MS1 predicts that Zr2TiGe2 in P4/mbm has a DOS within ~0.4 eV of EF of 0.830 states/eV per atom.